Q: What does SevenNet-l3i5 (machine-learned potential) give for Bi_Ge in ordered Si0.5Ge0.125Sn0.375 (Cm, #8) (1 in 4)?
A: The substitutional energy is 0.93 eV.